With r2SCAN, we obtain for Ga2Se2Te (I41md) (-0.5% uniaxial strain along [001]) an E(ε) − E(0) of 0.094 meV atom⁻¹ and a uniaxial stress (tension positive) of -0.210 GPa.
With rVV10, we obtain for 1T-HfSe$_{2}$ (applied [1-100]–[0001] shear of +3%) an E(ε) − E(0) of 0.748 meV atom⁻¹ and a shearing stress of 0.297 GPa.
Calculations on orthorhombic Si$_{2}$CN$_{4}$ (Aea2, No. 41) (ε$_{biax}$ = -0.5% in the (001) plane) with r2SCAN (remark: without LO-TO splitting) yield a maximum zone-center phonon frequency (no LO-TO splitting) of 2352 cm⁻¹.
With LDA, we obtain for tetragonal Al$_{3}$RhNiNb (I4/mmm, No. 139) a heat of formation of -0.68 eV per atom.
Calculations on orthorhombic PtW (Amm2, No. 38) with MACE-MPA-0 (machine-learned potential) yield a volume of 15.5 Å3/atom.
Calculations on gamma-AlTi with PET-OMAD-S (machine-learned potential) yield a c$_{44}$ of 109.6 GPa, an isotropic Poisson ratio (VRH) of 0.255, a longitudinal wave speed c$_{L}$ in a polycrystal of 6.952 km/s, a polycrystalline transverse sound velocity of 3.987 km/s and a Debye characteristic temperature from elastic data of 525.7 K. As measured, AlTi (γ, P4/mmm) has a Poisson's ratio of 0.238.
Calculations on rhombohedral ZnBeSTe (R3m, No. 160) (+1.6% strain applied along the [0001] axis) with PBEsol on HSE06 bands + spin-orbit coupling yield a μ$_{n}$ (directional avg., T = 300 K) of 122.1 cm²/Vs, a μ$_{n}$ (∥ stress, 300 K) of 163.3 cm²/Vs, an average electron mobility perpendicular to the stress at 300 K of 101.5 cm²/Vs, a p-type carrier mobility at 300 K (orientational average) of 186.8 cm²/Vs, a longitudinal hole mobility μ$_{h}$ (along the stress, T = 300 K) of 58.11 cm²/Vs and a mean hole mobility transverse to the applied stress at 300 K of 251.1 cm²/Vs.
Calculations on rhombohedral HgCd$_{2}$Mg$_{2}$Te$_{5}$ (R3m, No. 160) (at a pressure of 3 GPa) with PET-MAD-S 1.6 (machine-learned potential) yield a volume of 32.3 Å3/atom.
With PBEsol, we obtain for triclinic Ga$_{2}$MgSe$_{3}$Te (P1, No. 1) (-0.75% strain applied along the [010] axis) a total (electronic + ionic) dielectric constant of 10.5.
Calculations on beta-TeO$_{3}$ (+1% strain applied along the [0001] axis) with HSE06 yield a calculated direct gap E$_{g}$,dir of 2.809 eV.
With PBEsol, we obtain for NiGaO3 (P63/mmc) (+0.5% biaxial strain in the (11-20) plane) a unit-cell parameter a of 3.140 Å, a length of lattice vector c of 11.65 Å, a theoretical density of 5.921 g/cm3, an average distance from each atom to its closest neighbor of 1.924 Å, a shortest O–neighbor distance in the first coordination shell of 1.808 Å and a maximum first-shell O–neighbour separation r$_{max}$ of 2.035 Å.
Calculations on tetragonal Ir$_{8}$MoCr (P4/m, No. 83) with r2SCAN yield a volume of 14.2 Å3/atom.